DFT results

According to harmonic transition-state theory on r2SCAN+rVV10//rev-vdW-DF2, the reaction Ru(cymene)(chd)* + O* → Ru(cyclo[C(C(CH3)2)CHCHC(CH3)CHCH])(chd)* + OH* on Ru(0001) (chd: 1,3-cyclohexadiene, cymene: p-cymene) (remark: the same calculation in rev-vdW-DF2 missed its lab check on barriers; a bond is so stretched that an adsorbate may be little more than its pieces) has a lg(k_rev/s⁻¹) at 300 °C, site-normalised, unit coverages of -14.3.